Simulation summary

Compound & Space group & Functional & Remark & Formation enthalpy [eV/atom] \\
\hline
C16H12N8Se2 & P-1 & MACE-MPA-0+D3(BJ) (machine-learned potential) & - & 0.02 \\
Ta2Sn3Te10 & P-3m1 & LDA & doubtful: it includes the strain energy of another functional's geometry & -0.11 \\
Hf2ZrCrN4 & Pmmm & HSE06 & - & -1.50 \\
PtNiSi & P4/nmm & optB88-vdW & doubtful: it includes the strain energy of another functional's geometry & -0.58 \\
MnCdNi2 & I4/mmm & HSE06 & doubtful: it includes the strain energy of another functional's geometry & -0.04 \\
Sc8Ru2ZnHg & I4/mmm & PET-OMat-S (machine-learned potential) & - & -0.31 \\
ZrIrAl & P-62m & SevenNet-l3i5 (machine-learned potential) & - & -0.94 \\
Mg2Zn3S5 & Imm2 & SCAN & doubtful: it includes the strain energy of another functional's geometry & -1.23 \\